First-principles data

DFT (PBE) gives cubic perovskite yttrium orthoaluminate a harmonic mean of the directional hole effective masses of 0.748 mₑ, a Hill-averaged shear modulus GH of 137.7 GPa, an aggregate Young's modulus Y (VRH) of 336.5 GPa, a second-order elastic constant C11 of 368.7 GPa and a second-order elastic constant C12 of 117.8 GPa.

DFT (PBE) gives strontium aluminum tantalate (Sr2AlTaO6) in P4/mmm (+1.5% equibiaxial strain in (001)) (remark: doubtful) a harmonic mean of the directional hole effective masses of 1.454 mₑ.

rVV10 predicts that 2H-molybdenum ditelluride has a harmonic mean of the directional hole effective masses of 1.419 mₑ.

vdW-DF2 gives Ba2SrTi3O9 in P-3m1 (ε = -3% along [11-20], all other strain components zero) a harmonic mean of the directional hole effective masses of 1.200 mₑ.

DFT (PBEsol) predicts that Sr2BN2Br in R-3m (-3% equibiaxial strain in (0001)) (remark: doubtful) has a harmonic mean of the directional hole effective masses of 2.983 mₑ.

GLLB-SC predicts that ordered AlTe0.5Se0.25S0.25 in P3m1 (-2% uniaxial deformation along [1-100]) has a harmonic mean of the directional hole effective masses of 0.339 mₑ.

SCAN predicts that SnZn3O4 in P3m1 has a harmonic mean of the directional hole effective masses of 0.887 mₑ.

DFT (PBE) predicts that Ga2AlAs3 in C222 has a harmonic mean of the directional hole effective masses of 0.107 mₑ and a relative energy E_rel (reference: I-4m2 ordering) of 0.551 meV per atom.

DFT (r2SCAN) gives BaSrZrTiO6 in Pmm2 (remark: doubtful) a harmonic mean of the directional hole effective masses of 1.443 mₑ.

DFT (PBEsol) predicts that Al6Se7 in P21/m (on the lattice of In6Se7) has a harmonic mean of the directional hole effective masses of 0.729 mₑ.

DFT-LDA gives Ge2Sc2Te5 in P-3m1 a harmonic mean of the directional hole effective masses of 0.663 mₑ.

DFT (PBEsol) gives tetragonal tungsten trioxide in P4/ncc (ε = +3% along [110], all other strain components zero) (remark: doubtful) a harmonic mean of the directional hole effective masses of 1.726 mₑ.